DFT results

orthorhombic Hf0.5Zr0.5O2(100) on amorphous SiO2, Zr atom (bonded to 6 O at 2.07 to 2.33 Å; 2.1 Å from the defect's centre; 4.0 Å into the orthorhombic Hf0.5Zr0.5O2 from the interface) at an O vacancy (charge 0; 4.5 Å into the orthorhombic Hf0.5Zr0.5O2 from the interface) in a stack by HSE06 (remark: one small model of the interface; the alloy is an ordered stand-in) -> ground-state intrinsic atomic orbital (IAO) charge on the zirconium atom 1.31 e